Calculated properties

crystal; space group; method; calculated bandgap energy [eV]
MnLi₂Br₅; Cm; HSE06; 1.49